Simulation summary

compound & symmetry & system & method & result \\
\hline
tetragonal CaLaS2 & P4/mmm & (110) surface plane, film thickness 17.2 Å & r²SCAN+SOC & γ_surf 0.59 J/m^2 \\
tetragonal CaPdPtGe2 & I-4m2 & - & MGGAC & average DOS within approximately ±0.2 eV of the Fermi level 0.479 states/eV per atom \\
Ni2CuAl2 & R3m & (11-20) surface, 5.3 Å film & HSE06 & average DOS within approximately ±0.2 eV of the Fermi level 0.336 states/eV per atom \\
Nb2CuC MAX phase & - & (11-20) surface plane, film thickness 7.8 Å & PBEsol & γ_surf 2.38 J/m^2 \\